[r²SCAN+rVV10] wurtzite GaN(0001) film sandwiched between Ta-terminated TaN(111) electrodes under short-circuit conditions, 8-cation-layer monodomain film, rock-salt TaN electrodes strained to match it (remark: this method missed its lab check; an interface reacted; a band edge is near the Fermi level in r2SCAN+rVV10, so carriers may spill into the film; includes any change in the interface's bonding): change in electron barrier height on polarisation reversal (pointing away from the electrode minus towards it) = 0.42 eV, Δφ_Bn on switching P from pointing toward the electrode to pointing away from it, scaled to the thick-film limit = 0.43 eV, effective screening length of the electrodes = 0.014 Å
[RPBE on r²SCAN+rVV10 geometries] a shorted capacitor of wurtzite Al0.75Y0.25N (0001) between Nb-ended NbN(111) electrodes, 8 cation planes thick, ordered alloy with zigzag chains of the rarer cation, rock-salt NbN strained to fit the film, abrupt single-domain model (remark: the same calculation in r2SCAN+rVV10 missed its lab check; the electrode is strained by up to 7.4%; an electrode reconstructed; includes any change in the interface's bonding): change in electron barrier height on polarisation reversal (pointing away from the electrode minus towards it) = -0.29 eV